Crystal & Symmetry & System & Theory & Remark & Result \\
\hline
rutile TiO2 & P42/mnm & Ga on Ti's site next to Ga on Ti's site, charge -1, spin 1/2, about C2 symmetry, nucleus: Ti with 6 O at 1.82 to 2.16 Å, 2.16 Å from the atom with the most spin & r²SCAN on HSE06 geometries & this charge is never the stable one & nuclear quadrupole coupling constant CQ of ⁴⁷Ti -12.1 MHz; atomic spin population (Voronoi partitioning) -0.021 electrons \\
beta-silicon nitride & - & titanium-on-silicon substitution complexed with a phosphorus-on-silicon substitution, charge -2, spin 1/2, about C1 symmetry, nucleus: Ti with 4 N at 1.93 to 1.99 Å, part of the defect and with the most spin & HSE06 & not checked against measurements & nuclear quadrupole coupling constant CQ of ⁴⁷Ti -60.5 MHz; asymmetry parameter η 0.46 \\
monoclinic gallium oxide & - & titanium-on-gallium substitution complexed with a beryllium-on-gallium substitution, charge +1, spin 1/2, on the Ga site with 4 O at a mean 1.84 Å and the Ga site with 6 O at a mean 2.00 Å, about Cs symmetry, nucleus: Ti with 6 O at 1.87 to 2.10 Å, part of the defect, 3.51 Å from the atom with the most spin & r²SCAN on HSE06 geometries & not checked against measurements & nuclear quadrupole coupling constant CQ of ⁴⁷Ti 21.0 MHz \\
tetragonal strontium titanate & - & silver-on-titanium substitution, charge -2, spin 1/2, about Ci symmetry, nucleus: Ti with 6 O at 1.84 to 2.01 Å, 3.89 Å from the atom with the most spin, mean of 2 alike & r²SCAN on HSE06 geometries & not checked against measurements; some of the distortion may be the host's own & nuclear quadrupole coupling constant CQ of ⁴⁷Ti -19.6 MHz \\
hafnon (hafnium silicate) & - & oxygen-site vacancy complexed with a titanium-on-hafnium substitution, charge -1, spin 1/2, about Cs symmetry, nucleus: Ti with 7 O at 2.11 to 2.27 Å, part of the defect and with the most spin & DD-PBE0 on HSE06 geometries & not checked against measurements & nuclear quadrupole coupling constant CQ of ⁴⁷Ti 61.1 MHz \\
magnesium oxide & Fm-3m & titanium-on-magnesium substitution complexed with a boron-on-magnesium substitution, charge +2, spin 1/2, about C1 symmetry, nucleus: Ti with 6 O at 1.97 to 2.15 Å, part of the defect and with the most spin & HSE06 & not checked against measurements & nuclear quadrupole coupling constant CQ of ⁴⁷Ti 39.7 MHz; asymmetry parameter η 0.16 \\
HfO2 & Pca21 & Ti on Hf's site next to a vacancy of O, charge +1, spin 1/2, on the O site with 4 Hf at a mean 2.18 Å, about C1 symmetry, nucleus: Ti with 6 O at 1.91 to 2.30 Å, part of the defect and with the most spin & r²SCAN on HSE06 geometries & not checked against measurements; the electron may be partly the host's own & nuclear quadrupole coupling constant CQ of ⁴⁷Ti -7.86 MHz \\
w-aluminum nitride & - & titanium-on-aluminum substitution complexed with a beryllium-on-aluminum substitution, charge -1, spin 1/2, about Cs symmetry, nucleus: Ti with 5 N at 1.91 to 2.74 Å, part of the defect and with the most spin & HSE06 & not checked against measurements & nuclear quadrupole coupling constant CQ of ⁴⁷Ti 31.1 MHz; asymmetry parameter η 0.81 \\